First-principles data

compound & symmetry & case & theory & calculated smallest direct gap [eV] & hole mass (harmonic mean over directions) [m_e] \\
\hline
SnGeBi$_4$Te$_8$ & #10 & two-dimensional crystal, 1 ML & HSE06 hybrid DFT & 1.289 & 0.418 \\